- HfO2 (Pca21), Nb on Hf's site: r2SCAN with HSE06 band edges (remark: less sure for a partly filled d or f shell; the host's gap may be too narrow; this method missed its lab check) donor level (0/+1) above Ev 3.90 eV, donor ionization energy (0/+1) 2.19 eV, acceptor ionization energy (-1/0) 4.33 eV, acceptor level (-1/0) below Ec 1.75 eV, transition level (-3/-1) above Ev 5.38 eV, transition level (-3/-1) below Ec 0.70 eV